DFT results

| Compound | Symmetry | Method | Result |
|---|---|---|---|
| 1T-GeI2(0001) | - | r²SCAN+rVV10 | VBM depth below vacuum 5.99 eV |
| ZnSbO3F | Pca21 | hybrid DFT (HSE06) | theoretical band-gap energy 2.28 eV |